DFT results

## O vacancy with added F near the Al<sub>2</sub>O<sub>3</sub>/4H-SiC(0001) interface, 0.8 Å into the amorphous Al2O3 from interface 1, the Si face, (0001), of 4H-SiC against Al2O3
HSE06 results
remark: one site in one model; a lower structure may be missing; not checked against measurements
binding energy (positive if bound) relative to interstitial F 2.8 Å into the amorphous Al2O3 (Fermi level at the VBM of 4H-SiC): 2.62 eV

## wurtzite GaN (space group P63mc), Cd on Ga's site next to Mg on Ga's site, charge 0, spin 1, about Cs symmetry, nucleus: N with 3 Ga at 1.95 to 1.96 Å and 1 Cd at 2.21 Å, 3.61 Å from the atom with the most spin
r²SCAN on HSE06 geometries results
e²Qq/h (¹⁴N): 1.34 MHz
net unpaired spin inside the atomic Voronoi polyhedron: 0.292 electrons

## a-In-Zn-O (cation ratio In:Zn = 1:2), O atom (bonded to 3 In and 1 Zn; 3.21 Å from the defect) at an O vacancy holding one H (charge +1; as H on metal; the missing O was bonded to 2 In and 2 Zn; nearest metals Zn at 1.9 Å, In at 2.3 Å, Zn at 2.6 Å, In at 2.7 Å and Zn at 3.1 Å)
HSE06 on r²SCAN geometries results
remark: such values missed their lab check; a learned potential made the glass; the sign means little, as η is near 1
C_Q (e²qQ/h) of ¹⁷O: -2.12 MHz

## SiH4 adsorbed on Si-terminated tetragonal WSi2(112) precovered with 16.9 F per nm², 1.24 nm² cell
RPBE//rev-vdW-DF2 results
remark: the same calculation in rev-vdW-DF2 missed its lab check on clean surfaces; the surface itself rearranges; the layer has a lower arrangement that the search missed; may include a further rebuilding of the surface
adsorption energy (negative values indicate binding): 0.11 eV
change in adsorbate binding energy from the clean surface (positive = weakened, negative = strengthened): 0.01 eV

## Si<sub>2</sub>H<sub>6</sub>* → SiH<sub>3</sub>SiH<sub>2</sub>* + H* on Ru(10-15) with 2.4 Me-amd per nm², 1.69 nm² cell, Me-amd: N,N'-dimethylacetamidinate
rev-vdW-DF2 results
remark: this method missed its lab check on clean surfaces' barriers; any barrier to entering the layer is left out
energy of the activated complex relative to the reactant in the gas phase: -3.96 eV

## a shorted capacitor of wurtzite Ga0.67Sc0.33N (0001) between Ta(110) electrodes, 8 cation planes thick, ordered alloy with zigzag chains of the rarer cation, bcc Ta strained to fit the film, single domain
RPBE on r²SCAN+rVV10 geometries results
remark: the same calculation in r2SCAN+rVV10 missed its lab check; the electrode is strained by up to 6.4%; an interface reacted; rough, as the potential in the film isn't linear; includes any change in the interface's bonding
Δφ<sub>Bn</sub> on switching P from pointing toward the electrode to pointing away from it: 0.12 eV

## low-density amorphous InGaZnO<sub>4</sub> (5.53 g/cm³), O atom (bonded to 1 In and 3 Zn; 2.91 Å from the defect) at an O vacancy holding one H (charge -1; as H on metal; the missing O was bonded to 1 Ga and 2 Zn; nearest metals Zn at 1.2 Å, Zn at 1.8 Å, Ga at 1.9 Å, Zn at 3.3 Å and Ga at 3.8 Å)
r2SCAN results
remark: not checked against measurements; a learned potential made the glass; it may ionize in a larger cell; metals trap two of the electrons, and in HSE06 such forms are almost never as stable as charge +1; without the cell's charged background, about 0.2 eV higher per unit of positive charge; with the core hole its sign may differ
O 1s XPS binding energy shift (initial-state approximation) referenced to the mean of all O sites in the defect-free film: -0.17 eV
O 1s BE shift (initial state only, same atom, defective minus pristine): -0.29 eV

## gas-phase dissociation Co(CO)2(NO)(py)⁺ → Co(CO)2(py)⁺ + NO, py: pyridine
ωB97M-V//ωB97X-D3(BJ) results
remark: not checked against measurements; spin-contaminated
dissociation energy (T = 0 K): 0.77 eV